Computed values

According to PBEsol ΔSCF on r2SCAN+rVV10 geometries, an O atom (in CHO; bonded to C, and to Zn of the surface) of reacted HCOOH (split into OH (on Zn) and CHO (on O and Zn)) on hydroxylated wurtzite ZnO(0001) (5.6 bridging OH/nm²) (adsorbate coverage of 0.92 per nm²) (remark: the slab has an unscreened polarization field; the slab's own field lowers the top's lines by roughly 0.2 eV against the substrate's; other products may be lower) has an E$_{B}$(O 1s) (adsorbate-free surface E$_{vac}$ = 0, calibrated to one experimental line) of 535.57 eV and a ΔE$_{B}$(O 1s) relative to the substrate line of 2.04 eV.
According to LAK on r2SCAN geometries, a Zn atom (bonded to 4 O; 2.89 Å from the defect) at interstitial H (charge -1; as a hydroxyl; nearest metals In at 2.6 Å, Zn at 2.6 Å, In at 2.6 Å, In at 2.9 Å and Zn at 2.9 Å) in a-InZnO (In:Zn = 1:1) (remark: such values missed their lab check; a learned potential made the glass; metals trap two of the electrons, and in HSE06 such forms are almost never as stable as charge +1; includes a lasting rearrangement of the glass) has a ⁶⁷Zn quadrupole coupling C_Q (eQV_zz/h) of 21.3 MHz.